Computed values

(Gd, Ta) co-doped monoclinic HfO2 (P21/c) with 3.12% Gd and 3.12% Ta on the cation sites, fully relaxed, single Hf30GdTaO64 SQS | r2SCAN+rVV10 (remark: not checked against measurements) | pseudocubic short-axis length 5.097 Å | intermediate-length cell edge in the pseudocubic setting 5.193 Å | largest pseudocubic lattice parameter 5.260 Å
polar orthorhombic (Pca21) Hf0.5Zr0.5O2 with Sc on 6.25% of the cation sites and compensating vacancies on 1.56% of the O sites, epitaxially strained to the (001) plane of the polar phase at 0% biaxial strain, in its own lowest-energy orientation, single Hf15Zr15Sc2O63 SQS | r2SCAN+rVV10 (remark: not checked against measurements) | pseudocubic short-axis length 5.040 Å | intermediate-length cell edge in the pseudocubic setting 5.074 Å | largest pseudocubic lattice parameter 5.241 Å
tetragonal HfO2:Lu,Nb (P42/nmc, 6.25% Lu and 6.25% Nb relative to all cations), fully relaxed, single Hf28Lu2Nb2O64 SQS | r²SCAN (remark: not checked against measurements) | pseudocubic short-axis length 5.074 Å | intermediate-length cell edge in the pseudocubic setting 5.083 Å | largest pseudocubic lattice parameter 5.207 Å
monoclinic P21/c Hf0.5Zr0.5O2 doped with 6.25% Ce on the cation sites, epitaxially strained to the (001) plane of the polar phase at 0% biaxial strain, in its own lowest-energy orientation, single Hf15Zr15Ce2O64 SQS | r2SCAN+rVV10 (remark: not checked against measurements) | pseudocubic short-axis length 5.067 Å | intermediate-length cell edge in the pseudocubic setting 5.270 Å | largest pseudocubic lattice parameter 5.282 Å
antipolar orthorhombic (Pbca) ZrO2 with La on 6.25% of the cation sites and compensating vacancies on 1.56% of the O sites, with the dopants filling adjacent cation planes in turn, normal to the polar phase's b axis, Zr30La2O63 periodic cell, no epitaxial constraint, relaxed lattice | r2SCAN+rVV10 (remark: not checked against measurements) | pseudocubic short-axis length 5.064 Å | intermediate-length cell edge in the pseudocubic setting 5.126 Å | largest pseudocubic lattice parameter 5.286 Å
Hf0.5Zr0.5O2 in the tetragonal P42/nmc structure with Y replacing 12.5% of the cations, charge-balanced by vacancies on 3.12% of the O sites, epitaxially strained to the (111) plane of the polar phase at +2% biaxial strain, in its own lowest-energy orientation, single Hf14Zr14Y4O62 SQS | LDA (remark: not checked against measurements; the tetragonal cell is distorted, and is tetragonal only on average) | pseudocubic short-axis length 5.092 Å | intermediate-length cell edge in the pseudocubic setting 5.104 Å | largest pseudocubic lattice parameter 5.138 Å
antipolar orthorhombic (Pbca) ZrO2 with Al on 6.25% of the cation sites and compensating vacancies on 1.56% of the O sites, clamped to the polar phase's (001) plane at +3% biaxial strain, in its own lowest orientation, one quasi-random Zr30Al2O63 cell | GGA-PBEsol (remark: not checked against measurements) | pseudocubic short-axis length 4.883 Å | intermediate-length cell edge in the pseudocubic setting 5.184 Å | largest pseudocubic lattice parameter 5.398 Å
antipolar Pbca phase of Hf0.5Zr0.5O2 with Dy substituted on 12.5% of the cation sites and 3.12% of the O sites vacant for charge compensation, fully relaxed, single Hf14Zr14Dy4O62 SQS | r²SCAN (remark: not checked against measurements) | pseudocubic short-axis length 5.078 Å | intermediate-length cell edge in the pseudocubic setting 5.142 Å | largest pseudocubic lattice parameter 5.273 Å
monoclinic (P21/c) ZrO2 with Gd on 6.25% and Ti on 3.12% of cation sites and compensating vacancies on 1.56% of O sites, fully relaxed, single Zr29Gd2TiO63 SQS | HSE (remark: not checked against measurements) | pseudocubic short-axis length 5.179 Å | intermediate-length cell edge in the pseudocubic setting 5.209 Å | largest pseudocubic lattice parameter 5.331 Å
polar orthorhombic (Pca21) HfO2 with Ca on 3.12% of the cation sites and compensating vacancies on 1.56% of the O sites, epitaxially strained to the (111) plane of the polar phase at +2% biaxial strain, in its own lowest-energy orientation, single Hf31CaO63 SQS | r2SCAN+rVV10 (remark: not checked against measurements) | pseudocubic short-axis length 5.065 Å | intermediate-length cell edge in the pseudocubic setting 5.094 Å | largest pseudocubic lattice parameter 5.282 Å
non-polar orthorhombic HfO2 (space group Pbcn) co-doped with 6.25 cat.% Al and 6.25 cat.% Nb, fully relaxed, single Hf28Al2Nb2O64 SQS | r2SCAN+rVV10 (remark: not checked against measurements) | pseudocubic short-axis length 4.869 Å | intermediate-length cell edge in the pseudocubic setting 5.159 Å | largest pseudocubic lattice parameter 5.669 Å
HfO2 in the tetragonal P42/nmc structure with Mg replacing 3.12% of the cations, charge-balanced by vacancies on 1.56% of the O sites, epitaxially strained to the (111) plane of the polar phase at +2% biaxial strain, in its own lowest-energy orientation, single Hf31MgO63 SQS | LDA (remark: not checked against measurements; the tetragonal cell is distorted, and is tetragonal only on average) | pseudocubic short-axis length 5.032 Å | intermediate-length cell edge in the pseudocubic setting 5.044 Å | largest pseudocubic lattice parameter 5.154 Å
monoclinic (P21/c) Hf0.5Zr0.5O2 with Ni on 9.38% of the cation sites and compensating vacancies on 4.69% of the O sites, stress-free, one quasi-random Zr15Hf14Ni3O61 cell | r2SCAN+rVV10 (remark: not checked against measurements) | pseudocubic short-axis length 5.125 Å | intermediate-length cell edge in the pseudocubic setting 5.161 Å | largest pseudocubic lattice parameter 5.294 Å
monoclinic P21/c Hf0.5Zr0.5O2 doped with 6.25% Ti on the cation sites, epitaxially strained to the (111) plane of the polar phase at +1% biaxial strain, in its own lowest-energy orientation, single Hf15Zr15Ti2O64 SQS | LDA (remark: not checked against measurements) | pseudocubic short-axis length 4.865 Å | intermediate-length cell edge in the pseudocubic setting 5.015 Å | largest pseudocubic lattice parameter 5.239 Å
antipolar Pbca ZrO2 co-doped with 6.25% Y and 3.12% Ge on the cation sublattice and charge-compensated by 1.56% vacancies on the O sublattice, fully relaxed, single Zr29Y2GeO63 SQS | r2SCAN+rVV10 (remark: not checked against measurements) | pseudocubic short-axis length 5.053 Å | intermediate-length cell edge in the pseudocubic setting 5.082 Å | largest pseudocubic lattice parameter 5.263 Å
ZrO2 in the tetragonal P42/nmc structure with Sc replacing 6.25% of the cations, charge-balanced by vacancies on 1.56% of the O sites, epitaxially strained to the (001) plane of the polar phase at +1% biaxial strain, in its own lowest-energy orientation, single Zr30Sc2O63 SQS | GGA-PBEsol (remark: not checked against measurements) | pseudocubic short-axis length 5.038 Å | intermediate-length cell edge in the pseudocubic setting 5.100 Å | largest pseudocubic lattice parameter 5.299 Å
tetragonal (P42/nmc) ZrO2 with Si on 6.25% of the cation sites, the dopants occupying adjacent cation planes in turn, normal to the b axis of the polar phase, Zr30Si2O64 periodic cell, no epitaxial constraint, relaxed lattice | LDA (remark: not checked against measurements) | pseudocubic short-axis length 5.021 Å | intermediate-length cell edge in the pseudocubic setting 5.046 Å | largest pseudocubic lattice parameter 5.046 Å
non-polar Pbcn phase of HfO2 with 3.12% of the cations replaced by Ce, fully relaxed, single Hf31CeO64 SQS | LDA | pseudocubic short-axis length 4.905 Å | intermediate-length cell edge in the pseudocubic setting 5.153 Å | largest pseudocubic lattice parameter 5.635 Å
Hf0.5Zr0.5O2 in the tetragonal P42/nmc structure with Ga replacing 12.5% of the cations, charge-balanced by vacancies on 3.12% of the O sites, epitaxially strained to the (001) plane of the polar phase at +2% biaxial strain, in its own lowest-energy orientation, single Hf14Zr14Ga4O62 SQS | r2SCAN+rVV10 (remark: not checked against measurements; the tetragonal cell is distorted, and is tetragonal only on average) | pseudocubic short-axis length 5.009 Å | intermediate-length cell edge in the pseudocubic setting 5.115 Å | largest pseudocubic lattice parameter 5.356 Å
tetragonal ZrO2:In,Nb (P42/nmc, 3.12% In and 3.12% Nb relative to all cations), fully relaxed, single Zr30InNbO64 SQS | LDA (remark: not checked against measurements) | pseudocubic short-axis length 5.032 Å | intermediate-length cell edge in the pseudocubic setting 5.033 Å | largest pseudocubic lattice parameter 5.120 Å
tetragonal P42/nmc Hf0.5Zr0.5O2 co-doped with Nb on 12.5% of cation sites and N on 6.25% of anion sites, fully relaxed, single Hf14Zr14Nb4O60N4 SQS | HSE (remark: not checked against measurements; the tetragonal cell is distorted, and is tetragonal only on average) | pseudocubic short-axis length 5.066 Å | intermediate-length cell edge in the pseudocubic setting 5.068 Å | largest pseudocubic lattice parameter 5.232 Å
monoclinic (P21/c) HfO2 with Gd on 6.25% and Sc on 6.25% of cation sites and compensating vacancies on 3.12% of O sites, fully relaxed, single Hf28Gd2Sc2O62 SQS | r²SCAN (remark: not checked against measurements) | pseudocubic short-axis length 5.154 Å | intermediate-length cell edge in the pseudocubic setting 5.186 Å | largest pseudocubic lattice parameter 5.307 Å
HfO2 with the monoclinic P21/c structure, Sr acceptors on 3.12% of the cation sublattice, O-site vacancies (1.56%) providing charge compensation, epitaxially strained to the (001) plane of the polar phase at +3% biaxial strain, in its own lowest-energy orientation, single Hf31SrO63 SQS | r2SCAN+rVV10 (remark: not checked against measurements) | pseudocubic short-axis length 5.090 Å | intermediate-length cell edge in the pseudocubic setting 5.173 Å | largest pseudocubic lattice parameter 5.401 Å
(Al, Nb) co-doped monoclinic Hf0.5Zr0.5O2 (P21/c) with 12.5% Al and 12.5% Nb on the cation sites, fully relaxed, single Hf12Zr12Al4Nb4O64 SQS | r²SCAN (remark: not checked against measurements) | pseudocubic short-axis length 5.069 Å | intermediate-length cell edge in the pseudocubic setting 5.087 Å | largest pseudocubic lattice parameter 5.319 Å
antipolar orthorhombic Pbca HfO2 with cation fractions of 6.25% yttrium and 6.25% tantalum, fully relaxed, single Hf28Y2Ta2O64 SQS | LDA (remark: not checked against measurements) | pseudocubic short-axis length 4.961 Å | intermediate-length cell edge in the pseudocubic setting 5.012 Å | largest pseudocubic lattice parameter 5.182 Å
monoclinic (P21/c) Hf0.5Zr0.5O2 with La on 6.25% and Ce on 3.12% of cation sites and compensating vacancies on 1.56% of O sites, fully relaxed, single Zr15Hf14La2CeO63 SQS | LDA (remark: not checked against measurements) | pseudocubic short-axis length 5.102 Å | intermediate-length cell edge in the pseudocubic setting 5.206 Å | largest pseudocubic lattice parameter 5.233 Å
polar orthorhombic (Pca21) ZrO2 with Gd on 6.25% of the cation sites and compensating vacancies on 1.56% of the O sites, epitaxially strained to the (111) plane of the polar phase at 0% biaxial strain, in its own lowest-energy orientation, single Zr30Gd2O63 SQS | LDA (remark: not checked against measurements) | pseudocubic short-axis length 5.049 Å | intermediate-length cell edge in the pseudocubic setting 5.078 Å | largest pseudocubic lattice parameter 5.212 Å
cerium-doped HfO2 in the polar Pca2_1 phase, Ce on 6.25% of cation sites, epitaxially strained to the (001) plane of the polar phase at 0% biaxial strain, in its own lowest-energy orientation, single Hf30Ce2O64 SQS | LDA (remark: not checked against measurements) | pseudocubic short-axis length 5.006 Å | intermediate-length cell edge in the pseudocubic setting 5.027 Å | largest pseudocubic lattice parameter 5.200 Å
antipolar Pbca phase of ZrO2 with Mn substituted on 3.12% of the cation sites and 1.56% of the O sites vacant for charge compensation, fully relaxed, single Zr31MnO63 SQS | r²SCAN (remark: not checked against measurements) | pseudocubic short-axis length 5.044 Å | intermediate-length cell edge in the pseudocubic setting 5.111 Å | largest pseudocubic lattice parameter 5.266 Å
HfO2 with the monoclinic P21/c structure, Er acceptors on 6.25% of the cation sublattice, O-site vacancies (1.56%) providing charge compensation, epitaxially strained to the (111) plane of the polar phase at -2% biaxial strain, in its own lowest-energy orientation, single Hf30Er2O63 SQS | GGA-PBEsol (remark: not checked against measurements; the monoclinic phase is strongly distorted) | pseudocubic short-axis length 5.055 Å | intermediate-length cell edge in the pseudocubic setting 5.140 Å | largest pseudocubic lattice parameter 5.320 Å
zirconium-doped HfO2 in the monoclinic P21/c structure (50% of cation sites, layer-by-layer filling of adjoining cation planes perpendicular to the ferroelectric phase's a axis), Hf16Zr16O64 periodic cell, no epitaxial constraint, relaxed lattice | LDA | pseudocubic short-axis length 5.066 Å | intermediate-length cell edge in the pseudocubic setting 5.162 Å | largest pseudocubic lattice parameter 5.227 Å
antipolar orthorhombic (Pbca) Hf0.5Zr0.5O2 with La on 6.25% of the cation sites and compensating vacancies on 1.56% of the O sites, clamped to the polar phase's (111) plane at -3% biaxial strain, in its own lowest orientation, one quasi-random Hf15Zr15La2O63 cell | LDA (remark: not checked against measurements) | pseudocubic short-axis length 4.942 Å | intermediate-length cell edge in the pseudocubic setting 4.997 Å | largest pseudocubic lattice parameter 5.166 Å